Simulation summary

KTlBeF6 (space group P2_1/m) was studied in r2SCAN meta-GGA, where its field gradient Vzz (K) equals 0.66 ×10²¹ V/m², its field gradient's asymmetry (K) equals 0.88, its quadrupole coupling size (K) equals 0.964 MHz, its highest NQR line (K) equals 0.540 MHz, its field gradient Vzz (Tl) equals 9.32 ×10²¹ V/m² and its field gradient's asymmetry (Tl) equals 0.77.

Within r2SCAN meta-GGA, PdSnS (space group Pca2_1) is found to have a hole mass (along b) of 0.31 m_e, a hole mass (along c) of 0.75 m_e and a hole mass (along a) of 0.90 m_e.